With r2SCAN+rVV10, we obtain for tetragonal (P42/nmc) Hf0.5Zr0.5O2 with Sr on 6.25% of the cation sites and Ta on 12.5% of the cation sites (stress-free, one quasi-random Hf13Zr13Ta4Sr2O64 cell) (remark: the tetragonal cell is distorted, and is tetragonal only on average) a volume per cation site of 33.69 Å³.
Calculations on chromium-doped wurtzite GaN (25% of cation sites) (0 GPa, one Ga36Cr12N48 quasirandom supercell, lowest of the unconstrained ferroelectric switching paths found, 48 formula units) with r2SCAN+rVV10 (remark: an electronic state is unsure) yield a volume per cation site (at the transition state) of 23.34 Å³ and a c/a ratio (at the transition state) of 1.643.
With r2SCAN+rVV10, we obtain for La/Ta co-substituted Pca2₁ HfO2 (La on 6.25% of cation sites, Ta on 6.25% of cation sites) ((001) epitaxial film, -2% biaxial strain, alloy modeled by one Hf28La2Ta2O64 SQS, polarization reversal of 32 formula units along the lowest path found without constraints) a volume per cation site (at the transition state) of 32.95 Å³ and a calculated band gap (at the transition state) of 4.13 eV.
With r2SCAN+rVV10, we obtain for Lu-doped monoclinic HfO2 (P21/c) with Lu on 6.25% of cation sites and charge-compensating vacancies on 1.56% of O sites (+2% biaxial strain relative to the polar phase's (111) plane, lowest-energy orientation for this phase, one Hf30Lu2O63 SQS cell) a volume per cation site of 33.41 Å³ and a mean in-plane stress (positive if tensile) of -2.6 GPa.
Calculations on zinc and tungsten co-doped GaN, hexagonal BN-like polymorph with planarity enforced, 12.5% and 4.17% of cation sites respectively (unstressed, disorder represented by a single Ga40Zn6W2N48 quasirandom cell) with r2SCAN+rVV10 yield a volume per cation site of 22.52 Å³ and a c/a ratio of 1.426.
With r2SCAN+rVV10, we obtain for flat-constrained layered hexagonal AlN with 2.08% As substitution on the anion sublattice (relaxed lattice, Al48N47As simulation cell) a volume per cation site of 19.82 Å³ and a c/a ratio of 1.267.
With r2SCAN+rVV10, we obtain for Y/W co-substituted Pca2₁ ZrO2 (Y on 12.5% of cation sites, W on 6.25% of cation sites) (0 GPa, one Zr26Y4W2O64 quasirandom supercell, lowest of the unconstrained ferroelectric switching paths found, 32 formula units) a volume per cation site (at the transition state) of 34.85 Å³ and a calculated band gap (at the transition state) of 2.97 eV.
With r2SCAN+rVV10, we obtain for layered hexagonal (held flat) AlN with Ca on 16.7% of the cation sites and Zr on 16.7% of the cation sites (clamped to the wurtzite phase's (0001) plane at -2% biaxial strain, one quasi-random Al32Ca8Zr8N48 cell) a volume per cation site of 22.09 Å³, a c/a ratio of 1.501 and a mean in-plane stress (positive if tensile) of -28.8 GPa.